| Crystal | Case | Method | Remark | Sr 3d core-level binding energy shift relative to substitutional Sr on the Zr site in charge state -2 [eV] |
|---|---|---|---|---|
| m-zirconia | Cl_O-Sr_Zr pair, charge +3, on the O site with 3 Zr at 2.05 to 2.16 Å, atom: Sr with 7 O at 2.24 to 2.82 Å and 1 Cl at 3.09 Å, part of the defect | PBEsol ΔSCF on r²SCAN geometries | such values missed their lab check, which had only other elements | 2.26 |